Calculated properties

Crystal  Space group  System  Method  Remark  Electron effective mass [m_e]  observed
8H-zinc sulfide  -  (0001) in-plane biaxial strain of +1.6%  DFT (r2SCAN)  -  0.19  unstrained ZnS (phase not stated): electron mass 0.27 m_e (300 K, zincblende and wurtzite not distinguished)
GeSi₂  Cm  -  DFT (PBEsol)  doubtful  0.26  -
21R-silicon carbide  R3m  (112̄0)-plane biaxial strain: +1.5%, cell clamped out of plane  PBE+D3  -  0.52  unstrained SiC (phase not stated): electron mass 0.6 m_e
ScIn2AlN4  P4mm  +1.6% uniaxial strain along [110]  DFT (PBE)  -  0.13  -
Cs₂SnBrClI₄  I4mm  (001) in-plane biaxial strain of +3%  DFT (r2SCAN)  -  0.39  -
MgCdZn2O4  Ima2  -  PBEsol+D3  -  0.19  -
MgCdZn₄O₆  P2/m  -  DFT (r2SCAN)  -  0.22  -
SnGe₂SiO₈  Cmm2  -  DFT (r2SCAN)  -  0.28  -
Sr₂InNbO₆  Fm3̄m  -  DFT (r2SCAN)  doubtful  2.63  -
PI3  R-3  at 4 GPa  rev-vdW-DF2  -  0.29  -
GaAl₅P₆  Cm  -  DFT (r2SCAN)  doubtful  0.33  -
MgZn6O7  Imm2  +2% biaxial strain in the (001) plane  r2SCAN+D4  -  0.21  -
silver thioarsenite (Ag₃AsS₃)  R3c  uniaxial strain ∥ [0001]: +3%, transverse dimensions constant  DFT-LDA  -  0.45  -
RbAgSe  I4/mmm  -  DFT (PBE)  -  0.42  -
InAlAsCl  R3m  -  optB88-vdW  -  0.51  -
cesium hexafluorosilicate (Cs₂SiF₆)  Fm3̄m  -  DFT (PBEsol)  -  0.50  -
Li₂HfWO₆  P4/m  -  DFT (r2SCAN)  doubtful  0.71  -
PbSnSSe  Amm2  uniaxial strain ε = -0.8% along [100]  r2SCAN+rVV10  doubtful  0.22  -
KBiHf₂O₆  I4̄2m  -  DFT (r2SCAN)  -  0.47  -
Ge₂Si₃  Imm2  uniaxial strain ε = -0.5% along [001]  DFT (r2SCAN)  -  0.27  -
Pb₂ZrSnO₆  Pmm2  -  DFT (PBEsol)  -  0.34  -
AlB2N3  P63/mmc  at 1.5 GPa  PBEsol+D3(BJ)  -  0.58  -
In₄AlP₅  R3m  -  vdW-DF-cx  -  0.09  -
InGa₂AlAs₄  P4̄m2  uniaxial strain ε = -2.4% along [100]  DFT (PBEsol)  -  0.03  -